{"formula": "Y2Ni7Pt48Zn7", "sg": "Fm-3m", "case": "(111) surface", "xc": "DFT-r2SCAN", "remark": "on the YPt12Zn3 side of (111), O next to Y, H to Pt", "energy of H2O's fragments side by side in r2SCAN [eV]": -1.14}
{"formula": "Ti25N26", "sg": "R-3m", "case": "(0001) surface", "xc": "DFT-r2SCAN", "remark": "on (0001), O next to Ti, H to N", "energy of H2O's fragments side by side in r2SCAN [eV]": -1.12}
{"formula": "BiNb3(001)", "sg": "P4/nmm, #129", "xc": "DFT-r2SCAN", "remark": "on (001), O next to Bi, H to Nb", "energy of H2O's fragments side by side in r2SCAN [eV]": 1.75}
{"formula": "Co4CrFe2Pt9(114)", "sg": "P4/mmm, #123", "xc": "DFT-r2SCAN", "remark": "on (114), O next to Cr, H to Co and Pt", "energy of H2O's fragments side by side in r2SCAN [eV]": -0.66}
{"formula": "Ag2B4Ti3(0001)", "sg": "P-3m1, #164", "xc": "DFT-r2SCAN", "remark": "on (0001), O next to Ag, H to Ag and Ti", "energy of H2O's fragments side by side in r2SCAN [eV]": 0.57}
{"formula": "half-Heusler MgCuSb", "sg": "F-43m", "case": "(110) surface", "xc": "DFT-r2SCAN", "remark": "on (110), O next to Cu and Mg, H to Sb", "energy of H2O's fragments side by side in r2SCAN [eV]": -1.23}
{"formula": "Ti6N7", "sg": "P-3m1", "case": "(0001) surface", "xc": "DFT-r2SCAN", "remark": "on (0001), O next to Ti, H to N", "energy of H2O's fragments side by side in r2SCAN [eV]": -1.17}
{"formula": "Pt4Cu2ZnAl", "sg": "Cmmm", "case": "(011) surface", "xc": "DFT-r2SCAN", "remark": "on (011), O next to Al and Cu, H to Pt", "energy of H2O's fragments side by side in r2SCAN [eV]": -0.91}
{"formula": "AlW3(001)", "sg": "P4/nmm, #129", "xc": "DFT-r2SCAN", "remark": "on (001), O next to Al, H to W", "energy of H2O's fragments side by side in r2SCAN [eV]": -1.40}
{"formula": "In12PSn10Te23Y2(010)", "sg": "Imm2, #44", "xc": "DFT-r2SCAN", "remark": "on the Y2In6Sn4PTe11 side of (010), O next to Y, H to P", "energy of H2O's fragments side by side in r2SCAN [eV]": -0.66}
{"formula": "Co2Ga3", "sg": "P-3m1", "case": "(01-11) surface", "xc": "DFT-r2SCAN", "remark": "on (01−11), O next to Co and Ga, H to Co", "energy of H2O's fragments side by side in r2SCAN [eV]": -0.79}
{"formula": "BCNbTa(010)", "sg": "Cmcm, #63", "xc": "DFT-r2SCAN", "remark": "on the Nb side of (010), next to Nb", "energy of H2O's fragments side by side in r2SCAN [eV]": -3.05}
{"formula": "Ni2Pt10TiZn3(101)", "sg": "P4/mmm, #123", "xc": "DFT-r2SCAN", "remark": "on the TiNiPt5Zn side of (101), O next to Ti, H to Pt", "energy of H2O's fragments side by side in r2SCAN [eV]": -1.64}
{"formula": "Ga2Ru4SnZn(112)", "sg": "P4/mmm, #123", "xc": "DFT-r2SCAN", "remark": "on (112), O next to Ga and Ru, H to Ru and Zn", "energy of H2O's fragments side by side in r2SCAN [eV]": -0.89}
{"formula": "Co4Ni5Pt9(191)", "sg": "Cmmm, #65", "xc": "DFT-r2SCAN", "remark": "on (191), O next to Co and Pt, H to Pt", "energy of H2O's fragments side by side in r2SCAN [eV]": -0.70}